Calculations on Ba<sub>3</sub>SnTi<sub>2</sub>O<sub>9</sub> [P-3m1] with mBJ (remark: doubtful) yield a direction-averaged hole mass m<sub>h</sub> (harmonic mean) of 1.335 m0.
Calculations on Mg<sub>4</sub>InGaBi<sub>2</sub>N<sub>8</sub> [Pm] with optB88-vdW yield a direction-averaged hole mass m<sub>h</sub> (harmonic mean) of 2.302 m0.
With r2SCAN+D3(BJ)-ATM, we obtain for KIF6 [R-3] a direction-averaged hole mass m<sub>h</sub> (harmonic mean) of 4.062 m0.
With rev-vdW-DF2, we obtain for MgZnGe<sub>2</sub>As<sub>4</sub> [Pc] a direction-averaged hole mass m<sub>h</sub> (harmonic mean) of 0.094 m0.
Calculations on MgAg<sub>2</sub>TiSe<sub>4</sub> [I-4] with TASK yield a direction-averaged hole mass m<sub>h</sub> (harmonic mean) of 1.016 m0.
With DFT-PBEsol, we obtain for Rb<sub>2</sub>AuBr [R-3m] (remark: doubtful) a direction-averaged hole mass m<sub>h</sub> (harmonic mean) of 3.260 m0.
Calculations on SnHfSiGeO<sub>7</sub> [P1] with r2SCAN+D3(BJ)-ATM yield a direction-averaged hole mass m<sub>h</sub> (harmonic mean) of 2.033 m0 and an ω<sub>max</sub>(Γ) of the simulation cell of 958.0 cm⁻¹.
With DFT (r2SCAN), we obtain for MgAg2SnSe3Te [Cm] a direction-averaged hole mass m<sub>h</sub> (harmonic mean) of 0.219 m0.
Calculations on MgHgZn<sub>2</sub>TeSe<sub>3</sub> [Cm] with hybrid DFT (HSE06) yield a direction-averaged hole mass m<sub>h</sub> (harmonic mean) of 0.301 m0, a Voigt–Reuss–Hill shear modulus of 20.78 GPa, a Young's modulus (Voigt–Reuss–Hill average) of 54.94 GPa, an ω<sub>max</sub>(Γ) of the simulation cell of 293.7 cm⁻¹, an energy of mixing ΔE<sub>mix</sub> (reference states: MgHgZn<sub>2</sub>Se<sub>4</sub> and MgHgZn<sub>2</sub>Te<sub>4</sub>, both in space group I-42m) of 10.26 meV atom⁻¹ and an isotropic Poisson ratio (VRH) of 0.322.
Calculations on rhombohedral Bi1 Na1 O6 Sc2 [R3] with r2SCAN+D3(BJ)-ATM (remark: doubtful) yield a direction-averaged hole mass m<sub>h</sub> (harmonic mean) of 5.002 m0.
With DFT-PBEsol, we obtain for Mg<sub>4</sub>SSe<sub>2</sub>Te [Pmm2] (remark: doubtful) a direction-averaged hole mass m<sub>h</sub> (harmonic mean) of 0.671 m0.
Calculations on P2S3 [Pnma] with rVV10 yield a direction-averaged hole mass m<sub>h</sub> (harmonic mean) of 0.709 m0.
Calculations on AgMg<sub>2</sub>InO<sub>4</sub> [I-42m] with hybrid DFT (HSE06) (remark: doubtful) yield a direction-averaged hole mass m<sub>h</sub> (harmonic mean) of 1.993 m0.
With DFT-PBEsol, we obtain for HfSn<sub>2</sub>GeO<sub>8</sub> [Pmmm] a direction-averaged hole mass m<sub>h</sub> (harmonic mean) of 1.765 m0, a Voigt–Reuss–Hill shear modulus of 95.16 GPa, a Young's modulus (Voigt–Reuss–Hill average) of 246.9 GPa, an isotropic Poisson ratio (VRH) of 0.297 and a v<sub>L</sub> (polycrystal) of 6.712 km/s.
Calculations on K<sub>4</sub>CdAs<sub>2</sub> [R-3m] (at p = 6 GPa) with DFT (r2SCAN) (remark: doubtful) yield a direction-averaged hole mass m<sub>h</sub> (harmonic mean) of 2.163 m0.
With DFT (LDA), we obtain for B4AsP3 [P63mc] a direction-averaged hole mass m<sub>h</sub> (harmonic mean) of 0.354 m0.
Calculations on Ca<sub>2</sub>Zn<sub>3</sub>O<sub>5</sub> [R3m] with OFR2 yield a direction-averaged hole mass m<sub>h</sub> (harmonic mean) of 1.001 m0.
Calculations on TlHSe [I4mm] with GLLB-SC yield a direction-averaged hole mass m<sub>h</sub> (harmonic mean) of 0.453 m0.
Calculations on PbMg<sub>3</sub>SeTe<sub>3</sub> [P3m1] with DFT-PBEsol (remark: doubtful) yield a direction-averaged hole mass m<sub>h</sub> (harmonic mean) of 0.703 m0.
With vdW-DF3-opt1, we obtain for Na<sub>2</sub>CdGeS<sub>4</sub> [I-42m] a direction-averaged hole mass m<sub>h</sub> (harmonic mean) of 1.107 m0.
Calculations on YCuSnSeS2 [Cc] with BEEF-vdW yield a direction-averaged hole mass m<sub>h</sub> (harmonic mean) of 0.916 m0 and an energy of mixing ΔE<sub>mix</sub> (reference states: YCuSnS<sub>3</sub> and YCuSnSe<sub>3</sub>, both in space group Ama2) of -0.441 meV atom⁻¹.
Calculations on Mg<sub>5</sub>SeS<sub>2</sub>Te<sub>2</sub> [Imm2] with revTPSS yield a direction-averaged hole mass m<sub>h</sub> (harmonic mean) of 0.545 m0.
Calculations on K<sub>2</sub>LuAlO<sub>4</sub> [P2/m] with DFT (r2SCAN) yield a direction-averaged hole mass m<sub>h</sub> (harmonic mean) of 1.425 m0.
Calculations on NaZnSeH [R-3m] with DFT-PBEsol yield a direction-averaged hole mass m<sub>h</sub> (harmonic mean) of 0.577 m0, a Voigt–Reuss–Hill shear modulus of 20.85 GPa, a Young's modulus (Voigt–Reuss–Hill average) of 52.16 GPa, a C<sub>11</sub> of 78.32 GPa and a C<sub>12</sub> of 26.62 GPa.
Calculations on Ba<sub>2</sub>Sr<sub>2</sub>CaO<sub>5</sub> [Cm] with HSEsol+SOC (remark: doubtful) yield a direction-averaged hole mass m<sub>h</sub> (harmonic mean) of 0.924 m0.
With LAK, we obtain for LuZnAsO [P4/nmm] (remark: doubtful) a direction-averaged hole mass m<sub>h</sub> (harmonic mean) of 0.374 m0.
With DFT-PBEsol, we obtain for Mg3Zn3S2TeSe3 [Cm] (remark: doubtful) a direction-averaged hole mass m<sub>h</sub> (harmonic mean) of 0.554 m0.
With vdW-DF3-opt2, we obtain for YGaO<sub>2</sub>S [P4mm] a direction-averaged hole mass m<sub>h</sub> (harmonic mean) of 0.702 m0.
With r2SCAN+rVV10, we obtain for In<sub>2</sub>Ga<sub>2</sub>Se<sub>3</sub>Te [Cm] a direction-averaged hole mass m<sub>h</sub> (harmonic mean) of 0.236 m0.
Calculations on KLiBeTe<sub>2</sub> [P3m1] with vdW-DF3-opt2 yield a direction-averaged hole mass m<sub>h</sub> (harmonic mean) of 0.477 m0, a Voigt–Reuss–Hill shear modulus of 15.64 GPa, a Young's modulus (Voigt–Reuss–Hill average) of 39.74 GPa, a C<sub>11</sub> of 50.03 GPa and a C<sub>12</sub> of 23.83 GPa.
With SCAN, we obtain for AlNbO<sub>4</sub> [F-43m] (remark: doubtful) a direction-averaged hole mass m<sub>h</sub> (harmonic mean) of 2.163 m0.
With BEEF-vdW, we obtain for BeMg<sub>3</sub>S<sub>4</sub> [P-43m] a direction-averaged hole mass m<sub>h</sub> (harmonic mean) of 0.760 m0, a Voigt–Reuss–Hill shear modulus of 26.77 GPa, a Young's modulus (Voigt–Reuss–Hill average) of 70.17 GPa, a C<sub>11</sub> of 82.59 GPa, a C<sub>12</sub> of 51.31 GPa and a C<sub>44</sub> of 38.37 GPa.